DFT results

Crystal & Space group & System & Functional & Remark & Result \\
\hline
rhombohedral Hf-Mn-Ir compound Hf$_{2}$Mn$_{3}$Ir & R$\bar{3}$m & - & r2SCAN, for the best-conducting or the mean polarisation & above a zero of ε1 at 0.11 eV that is too damped to count & first plasmon energy E$_{p}$ (best-conducting or mean polarisation) 16.04 eV \\
Mo2O5 & C2/c & gap: HSE06, wavelength: 193, thickness: 500 & r2SCAN+U with independent particles and HSE06's gap & - & difference in optical absorption threshold between polarizations 0.31 eV; optical absorption coefficient α at 193 nm 87.70 per μm; theoretical maximum solar cell efficiency for a film 500 nm thick 28.2 %; ion-clamped dielectric constant within the independent-particle approximation (IPA) 9.02 \\
tetragonal Ba$_{4}$PdSb$_{2}$ (barium palladium antimonide) & I$\bar{4}$2d & (001) face & r2SCAN meta-GGA & - & surface energy σ 0.5 J/m^2 \\
Na4Ga3Ge3O12Br & P-43n & - & HSE06 hybrid DFT & - & theoretical smallest direct band-gap energy E$_{g}$,dir 4.94 eV \\